When CdTiSeO6 [P-31c] is calculated with PBEsol, the lowest ω_opt(Γ) (< 0 if imaginary) is 72.15 1/cm.

We ran LDA on LiNbO3-type TiMnO3 (-2.4% biaxial strain in the (0001) plane) and found that its calculated smallest valence-to-conduction band gap at the same k-point is 0.987 eV.